Computed values

SiGe in Imm2 | DFT (r2SCAN) | bulk modulus 78 GPa